An N atom (in C5H12CuNO; bonded to 3 C and Cu) of the adsorbed product of the step Si-H* + Cu(dmap)2 → Si-Cu(dmap)* + Hdmap (dmap = 1-dimethylamino-2-propoxo) on H/Si(100)-(2×1) (1 ML, one H per dimer atom) (coverage = 0.85/nm2) was studied in r2SCAN on r2SCAN+rVV10 geometries (remark: the product may have lower forms), where its ground-state Bader charge of N equals -1.11 e, its Bader atomic charge q(N) in the core-hole final state, hole charge counted equals -1.14 e and its Bader electrons gained by the adsorbate upon core-hole creation (overestimates the charge transfer) equals 0.32. Within r2SCAN meta-GGA, germanium at the silicon position (GeSi) in N2 O1 Si2 (Cmc21, orthorhombic) (q = -2) (remark: metastable, as the same atoms form a lower defect) is found to have a Bader effective charge of an individual N atom at a distance of 3.0 Å from the defect center of -2.33 e, a mean Bader charge on 2 Si atoms at 3.1 Å from the defect centre of 3.15 e, a Bader effective charge of an individual Si atom at a distance of 3.4 Å from the defect center of 3.14 e, a mean Bader charge on 2 N atoms at 3.5 Å from the defect centre of -2.33 e, a Bader effective charge of an individual Si atom at a distance of 3.7 Å from the defect center of 3.14 e and a Bader effective charge of an individual O atom at a distance of 3.8 Å from the defect center of -1.66 e. Within r2SCAN on r2SCAN+rVV10 geometries, an N atom (bonded to 2 H and C, and to Ti of the surface) of intact adsorbed aniline on bare anatase TiO2(101) (coverage 0.86 per nm²) is found to have a ground-state Bader charge of N of -1.30 e, a Bader atomic charge q(N) in the core-hole final state, hole charge counted of -1.28 e and a Bader electrons gained by the adsorbate upon core-hole creation (overestimates the charge transfer) of 0.15. Within r2SCAN meta-GGA, a hafnium–lithium defect pair (HfAl–LiAl) in wurtzite AlN (charge -1, atom: N with 2 Al at 1.83 Å, 1 Hf at 1.96 Å and 1 Li at 2.08 Å, 2.0 Å from the defect) is found to have a ground-state Bader charge of N of -2.06 e and a Bader charge difference Δq of N (defective minus pristine crystal) of 0.34 e. Within r2SCAN on r2SCAN+rVV10 geometries, an N atom (in C8H21N2Si; bonded to H, C and Si, and to Cu of the surface) of reacted SiH2(NHtBu)2 (split into C8H21N2Si (on Cu and O) and OH (with O from the slab, with no bond to the surface)) on clean Cu2O(111) (coverage = 0.81/nm2) (remark: another termination may be more stable; the surface is metastable, as it has a lower form; includes a rearrangement of the slab; other products may be lower) is found to have a ground-state Bader charge of N of -1.46 e, a Bader atomic charge q(N) in the core-hole final state, hole charge counted of -1.34 e and a Bader electrons gained by the adsorbate upon core-hole creation (overestimates the charge transfer) of 0.28. An N atom (in C6H17N2OZr; bonded to 2 C and Zr; one of 2 alike) of the adsorbed product of the step O-Zr(NEtMe)3* + H2O → O-Zr(NEtMe)2(OH)* + HNEtMe (earlier: Zr(NEtMe)4 binds at O-H and loses NEtMe as HNEtMe) on (0001)-oriented hexagonal La2O3 with a hydroxylated surface carrying 10.0 OH sites per nm² (coverage = 0.83/nm2) was studied in r2SCAN on r2SCAN+rVV10 geometries (remark: one of several forms of this termination; the surface is metastable, as it has a lower form; the product may have lower forms; a little less sure, as it converged slowly), where its Bader atomic charge q(N) in the core-hole final state, hole charge counted equals -1.21 e and its Bader electrons gained by the adsorbate upon core-hole creation (overestimates the charge transfer) equals 0.19. Within r2SCAN on r2SCAN+rVV10 geometries, a surface N atom (bonded to 2 H and 2 Si; donating 2 H bonds to O; 1.3 Å below the adsorbate-free surface's top heavy atom) beside intact adsorbed BF3 on (0001)-oriented β-Si3N4 with surface concentrations of 6.0 × 10¹⁴ OH/cm² and 6.0 × 10¹⁴ NH/cm² (coverage = 0.67/nm2) (remark: the surface is metastable, as it has a lower form; a bond of the surface opens) is found to have a ground-state Bader charge of N of -1.82 e and a Bader atomic charge q(N) in the core-hole final state, hole charge counted of -1.59 e. Within r2SCAN on r2SCAN+rVV10 geometries, an N atom (in C6H18N3Ti; bonded to 2 C and Ti; accepting an H bond from N; one of 2 alike) of the adsorbed product of the step N-Ti(NEtMe)3* + NH3 → N-Ti(NH2)(NEtMe)2* + HNEtMe (earlier: Ti(NEtMe)4 binds at N-H and loses NEtMe as HNEtMe) on TiN(111) slab capped by a complete layer of NH in place of the next N plane (coverage = 1.08/nm2) (remark: an idealized termination; the product may have lower forms) is found to have a ground-state Bader charge of N of -1.23 e and a CLS_max − CLS_min for N 1s over like atoms (initial state) of 0.06 eV.